Simulation summary

## cubic KFe(CN)$_{3}$ [Fm$\bar{3}$m]
r²SCAN+rVV10 results
volume: 15 Å^3/atom